DFT results

At the r²SCAN-L level, SrPd4In (F-43m) shows an average volume per atom of 19 Å³ per atom.
At the Stillinger-Weber (force field) level, Cd3Hg3SeTe5 (Pmm2) shows a bulk modulus B of 44 GPa.